PBEsol gives the (112̄0) facet of Co-Pd compound CoPd (No. 187) (film 5.3 angstroms in thickness) an average nearest-neighbor distance ⟨dNN⟩ of 2.406 Å, an extent of the slab's atomic coordinates along the surface normal of 4.111 Å and a minimum atomic pair distance r_min of 2.306 Å.
PBE predicts that the (11-20) surface of CoAgAl4 (R-3m) (8.3 Å film) has an average nearest-neighbor distance ⟨dNN⟩ of 2.415 Å, an extent of the slab's atomic coordinates along the surface normal of 6.628 Å and a minimum atomic pair distance r_min of 2.337 Å.
MACE-MPA-0 (machine-learned potential) predicts that a neutral molybdenum vacancy in tungsten molybdenum nitride (W₂MoN₃) (No. 187) ((0001) biaxial strain ε = +2%, 24-atom cell, relative to the pure elements) has a formation energy E_f of 0.30 eV.
PBE predicts that the (100) facet of ruthenium nickel silicide (Ru₂NiSi₆) (No. 71) (film 7.7 angstroms in thickness) has a surface energy per unit area of 1.25 J/m².